crystal	space group	system	method	remark	energy of formation [eV per atom]	experiment
GeSiO4	I-4	-	GGA-PBE	-	-2.09	-
orthorhombic InVO4	-	-	DFT-LDA	-	-2.34	-
Ga4Al2Sb3N3	Pm	-	r²SCAN	doubtful: it includes the strain energy of another functional's geometry	-0.30	-
BaSrO2	P4/mmm	-	MACE-MPA-0 (machine-learned potential)	-	-2.68	-
Al2InGaO6	R3	-	GGA-PBE	-	-2.31	-
BiInSe3	R3m	atomically thin sheet, 1 ML	PET-OMAD-S+D3(BJ) (machine-learned potential)	-	-0.32	-
Hf2TaNbB8	Pmmm	-	GGA-PBEsol	-	-0.93	-
Hf5CN4	I4/m	-	PET-OMat-S (machine-learned potential)	-	-1.68	-
AlSe	C2/m	-	rev-vdW-DF2	-	-0.68	-
SrLaGe4	P6/mmm	-	revPBE	doubtful: it includes the strain energy of another functional's geometry	-0.48	-
Li2HOI	Pnma	-	GGA-PBEsol	-	-1.53	-
orthorhombic SiP	Cmc21	-	MACE-MPA-0+D3(BJ) (machine-learned potential)	-	-0.15	formation enthalpy -61.9 kJ/mol (298 K)
Si3GeSn2	Imm2	-	r²SCAN	-	0.13	-
MgGeTi2O6	R3	-	r²SCAN	doubtful: it includes the strain energy of another functional's geometry	-2.72	-
PbCl2-type BaCl2	-	-	SevenNet-0 (machine-learned potential)	-	-2.65	formation enthalpy -855 kJ/mol (298 K)
Zr2PtCu	P4/mmm	-	PET-OMAD-S (machine-learned potential)	doubtful: it relaxed to a cell whose proportions differ from the given one's by over 8%	-0.53	-
1T-HfSe2	P-3m1	sheet, 1 layer	r2SCAN+rVV10	doubtful: it includes the strain energy of another functional's geometry	-1.48	-
In3GaSe3S3	P1	-	GGA-PBE	-	-0.46	-
In2Ga3As5	C2	-	GGA-PBE	doubtful: it includes the strain energy of another functional's geometry	-0.29	-
NiIrSi2	Pmn21	-	DFT-LDA	doubtful: it includes the strain energy of another functional's geometry	-0.68	-
Co3Ni3Sn4TeS3	Cm	-	SevenNet-l3i5 (machine-learned potential)	-	-0.32	-
HgZn3TeSe3	Cm	-	r²SCAN	-	-0.60	-
Ge3Si3P4As2	Cm	-	SevenNet-0+D3(BJ) (machine-learned potential)	-	-0.07	-
K4MgNi3F12	Im-3m	-	r²SCAN	not the ground state	-2.88	-
SrSi6	Cmcm	-	LAK	doubtful: it includes the strain energy of another functional's geometry	0.06	-
Ga2AlAs3	P3m1	-	PET-OMat-S (machine-learned potential)	-	-0.38	-
Ti2GeO6	C2	-	revPBE	doubtful: it includes the strain energy of another functional's geometry	-2.44	-
Sn2TiSiO8	Pm	-	MACE-MPA-0 (machine-learned potential)	-	-2.31	-
Pt2Pd4GeSi2	Amm2	-	SevenNet-l3i5 (machine-learned potential)	-	-0.62	-
Sc2AlN3	C2/c	-	PET-OMat-S (machine-learned potential)	-	-1.64	-
Li2TiGeO5	P4/nmm	-	DFT-LDA	doubtful: it includes the strain energy of another functional's geometry	-2.63	-
BaCuO2	Cmcm	-	MACE-MPA-0 (machine-learned potential)	-	-1.77	-